First-principles data

Q: What does optB86b-vdW+SOC give for BaMn2PAs in No. 107?
A: The magnetic moment per atom is 0.6 Bohr magnetons per atom.

Q: What does r2SCAN+rVV10 give for SnVSe2Te2 in No. 156?
A: The magnetic moment per atom is 0.2 Bohr magnetons per atom.

Q: What does SCAN+rVV10 give for MnGe2I6 in C2/m?
A: The magnetic moment per atom is 0.6 Bohr magnetons per atom.

Q: What does LDA give for Na2MnSnS4 in No. 82 (+2% biaxial strain in the (001) plane)?
A: The magnetic moment per atom is 0.0 Bohr magnetons per atom.